| Compound | Symmetry | Functional | Formation energy [eV/atom] |
|---|---|---|---|
| InB2N2P | I-4m2 | LDA | -0.21 |